First-principles data

ZrGeSi (C2/c) by DFT-PBEsol => mean bond length between the Zr site and its 10 nearest neighbours 2.852 Å